First-principles data

compound, space group, case, functional, remark, result
wurtzite gallium mononitride, P63mc, "tungsten diffusing interstitially, path: the lowest for long-range travel within one plane, charge +3", HSE06 hybrid DFT, the supercell may bias an open shell's anisotropy; not checked against measurements, "slope of migration energy vs. tensile biaxial strain in the (001) plane -53 meV/%; minimum strain derivative of the migration barrier over orientations, uniaxial stress along [100] (tensile strain positive) -75 meV/%; maximum strain derivative of the migration barrier over orientations, uniaxial stress along [100] (tensile strain positive) 49 meV/%"
ordered Hf0.5Zr0.5O2, Pc, "cobalt diffusing interstitially, an ordered alloy, path: the lowest for long-range travel along one line, charge +3", GGA-PBEsol, a change of spin could lower the barrier; a rival form or path lies close; the supercell may bias an open shell's anisotropy; not checked against measurements, slope of migration energy vs. tensile biaxial strain in the (001) plane -43 meV/%; strain coefficient of the migration energy under uniaxial tension along [100] -20 meV/%
hafnium dioxide (HfO2), Pca21, "vanadium diffusing interstitially, path: the lowest for long-range travel along one line, charge +2", r2SCAN meta-GGA, depends on the cell's size; the supercell may bias an open shell's anisotropy; not checked against measurements, slope of migration energy vs. tensile biaxial strain in the (001) plane 62 meV/%; strain coefficient of the migration energy under uniaxial tension along [100] 38 meV/%
4H-carborundum, -, "vacancy-assisted diffusion of substitutional nitrogen on carbon sites, path: the lowest for long-range travel within one plane, charge +2", GGA-PBEsol, a rival form or path lies close; the pair may not be bound; the supercell may bias an open shell's anisotropy; not checked against measurements, "slope of migration energy vs. tensile biaxial strain in the (001) plane -47 meV/%; minimum strain derivative of the migration barrier over orientations, uniaxial stress along [100] (tensile strain positive) -48 meV/%; maximum strain derivative of the migration barrier over orientations, uniaxial stress along [100] (tensile strain positive) 26 meV/%"
wurtzite AlN, P63mc, "W migration by the interstitial mechanism, path: the lowest for long-range travel within one plane, charge +2", HSE06 hybrid DFT, the supercell may bias an open shell's anisotropy; not checked against measurements, "slope of migration energy vs. tensile biaxial strain in the (001) plane -95 meV/%; minimum strain derivative of the migration barrier over orientations, uniaxial stress along [100] (tensile strain positive) -96 meV/%; maximum strain derivative of the migration barrier over orientations, uniaxial stress along [100] (tensile strain positive) 60 meV/%"